Simulation summary

Calculations on Li substituting for Cu (LiCu) in güggenite (Cu$_2$MgO$_3$) (1/16 substitution) with r2SCAN+rVV10 yield a density of states within about 0.4 eV of the Fermi energy of 0.330 states/eV per atom. Calculations on the (010) surface of In2PSb in P21/m (8.3 Å film) with r2SCAN (remark: doubtful) yield a density of states within about 0.2 eV of the Fermi energy of 0.371 states/eV per atom. With PBEsol, we obtain for the (11$\bar{2}$0) AsGa$_3$In$_2$Sb$_4$ surface in No. 160 (film thickness 8.8 Å) an electron affinity (EA) of 3.95 eV. Calculations on a freestanding sheet of BSe in No. 160 (2 ML) with rev-vdW-DF2 yield an ionization potential of 5.64 eV.